At the PBEsol level, K3RbGe2As4 [Cm] (+2% uniaxial strain along [100]) (remark: doubtful) shows an average high-frequency dielectric constant of 7.175 and a long-wavelength refractive index n_∞ averaged over polarisation directions of 2.679.
At the r2SCAN+D3(BJ) level, monoclinic SrGeAs₂O₈ [C2/m, No. 12] (on the lattice of BaGeAs2O8) shows an average high-frequency dielectric constant of 3.064 and a long-wavelength refractive index n_∞ averaged over polarisation directions of 1.750.
According to r2SCAN, Cs2CaBr2I2 [I4/mmm] has an average high-frequency dielectric constant of 2.878, a long-wavelength refractive index n_∞ averaged over polarisation directions of 1.696 and a birefringence (n_e − n_o) of 0.015.
According to AK13, monoclinic Cu₂CdSiTe₃Se [Cm, No. 8] (remark: doubtful) has an average high-frequency dielectric constant of 9.051 and a long-wavelength refractive index n_∞ averaged over polarisation directions of 3.009.
At the r2SCAN level, monoclinic Mg₄InGaSb₂N₈ [Pm, No. 6] shows an average high-frequency dielectric constant of 5.318 and a long-wavelength refractive index n_∞ averaged over polarisation directions of 2.306.
At the PBEsol level, ScInN2 [Pmma] (remark: doubtful) shows an average high-frequency dielectric constant of 7.562, a lattice thermal conductivity (κ_xx + κ_yy + κ_zz)/3 at room temperature of 22.28 W/m·K, an average lattice thermal conductivity of the isotopically pure crystal at room temperature of 22.31 W/m·K and a long-wavelength refractive index n_∞ averaged over polarisation directions of 2.750.
At the PBEsol level, orthorhombic Ba₂PbSrO₄ [Cmmm, No. 65] shows an average high-frequency dielectric constant of 5.191 and a long-wavelength refractive index n_∞ averaged over polarisation directions of 2.278.
According to PBEsol, triclinic Tl₂In₂Br₅Cl [P1, No. 1] has an average high-frequency dielectric constant of 5.294 and a long-wavelength refractive index n_∞ averaged over polarisation directions of 2.301.
According to r2SCAN, Cs2Na2Mg4AsP3 [I4mm] has an average high-frequency dielectric constant of 5.760 and a long-wavelength refractive index n_∞ averaged over polarisation directions of 2.400.
At the PBEsol level, cubic ordered SrSe₀.₂₅S₀.₇₅ [Pm3̄m, No. 221] shows an average high-frequency dielectric constant of 5.004, a lattice thermal conductivity (κ_xx + κ_yy + κ_zz)/3 at room temperature of 8.851 W/m·K, an average lattice thermal conductivity of the isotopically pure crystal at room temperature of 8.970 W/m·K, a long-wavelength refractive index n_∞ averaged over polarisation directions of 2.237 and a birefringence (n_e − n_o) of 0.000.
At the PBEsol level, zinc-blende ZnSe [F4̄3m, No. 216] (+2.25% uniaxial strain along [110]) (remark: doubtful) shows an average high-frequency dielectric constant of 7.479 and a long-wavelength refractive index n_∞ averaged over polarisation directions of 2.735. In experiments on unstrained ZnSe (F-43m), the electronic permittivity is 6.1 (300 K) and the refractive index is 2.44 (at 2000 nm, 298 K).
According to r2SCAN+D3(BJ)-ATM, rhombohedral ZnGa₄P₄S [R3m, No. 160] has an average high-frequency dielectric constant of 8.530 and a long-wavelength refractive index n_∞ averaged over polarisation directions of 2.921.
At the EV93 level, YGa3N4 [I-42m] shows an average high-frequency dielectric constant of 6.163, a long-wavelength refractive index n_∞ averaged over polarisation directions of 2.483 and a birefringence (n_e − n_o) of -0.007.
At the r2SCAN+D3(BJ) level, tetragonal CsKLi₂Te₂ [P4mm, No. 99] shows an average high-frequency dielectric constant of 4.204, a long-wavelength refractive index n_∞ averaged over polarisation directions of 2.050 and a birefringence (n_e − n_o) of -0.071.
According to AM05, BeTe [P42/mnm] (-2% uniaxial strain along [110]) has an average high-frequency dielectric constant of 7.067 and a long-wavelength refractive index n_∞ averaged over polarisation directions of 2.658. When unstrained BeTe (F-43m) is measured, the refractive index is 2.65 (at 589 nm). When unstrained BeTe (zinc blende, F-43m) is measured, the electronic permittivity is 7 (298 K, infrared reflection).
According to PBEsol, Li2CdI4 [Cmmm] has an average high-frequency dielectric constant of 4.828 and a long-wavelength refractive index n_∞ averaged over polarisation directions of 2.197.